DFT results

Formula & Case & Functional & Remark & Net p spin on the atom (in its PAW sphere) [electrons] \\
\hline
rutile TiO$_{2}$ & Cr atom occupying a Ti lattice site (CrTi), charge -1, spin 3/2, about D2h symmetry, nucleus: O with 2 Ti at 1.91 Å and 1 Cr at 1.99 Å, 1.99 Å from the atom with the most spin, mean of 2 alike & hybrid DFT (HSE06) & - & -0.009 \\
m-HfO$_{2}$ & C–Zr complex (CO–ZrHf), charge +3, spin 1/2, on the O site with 3 Hf at a mean 2.08 Å, about C1 symmetry, nucleus: O with 1 C at 1.40 Å and 3 Hf at 2.19 to 2.60 Å, 1.4 Å from the atom with the most spin & hybrid DFT (HSE06) & - & 0.060 \\
α-quartz SiO$_{2}$ & C–Zr complex (CO–ZrSi), charge +1, spin 1/2, about C1 symmetry, nucleus: O with 2 Si at 1.60 to 1.62 Å, 2.88 Å from the atom with the most spin & hybrid DFT (HSE06) & a lower, rearranged state exists & 0.015 \\
monoclinic ZrO$_{2}$ & Hf–O complex (Hf$_\text{Zr}$–O$_\text{i}$), charge -1, spin 1/2, about C1 symmetry, nucleus: O with 1 Hf at 2.05 Å and 2 Zr at 2.07 to 2.12 Å, 4.48 Å from the atom with the most spin & hybrid DFT (HSE06) & this charge is never the stable one & 0.014 \\